DFT results

## amorphous multicomponent oxide with In, Ga and Zn cations in a mole ratio of 1:3:2, O atom (bonded to 2 Ga and 1 Zn; to 2 Ga and 2 Zn without the defect; 2.10 Å from the defect) at an O vacancy (charge 0; the missing O was bonded to 2 Ga and 2 Zn; nearest metals Zn at 1.5 Å, Ga at 1.5 Å, Zn at 2.3 Å, Ga at 2.3 Å and Ga at 3.5 Å)
LAK on r²SCAN geometries results
remark: such values missed their lab check; a learned potential made the glass
¹⁷O NMR quadrupolar coupling parameter C_Q: 5.19 MHz